r²SCAN gives sodium zinc orthosilicate [Pna2₁] an electron band mass of 0.44 m₀.